Simulation summary

DFT (r2SCAN) predicts that NaYSi2O6 (P21/c) has a splitting of the top two valence bands of 0.00 eV. DFT (r2SCAN) predicts that the 193Ir Mössbauer spectrum of WNi2Ir2 (C2/m) has a δ(Ir) relative to metallic Ir of 0.88 mm/s.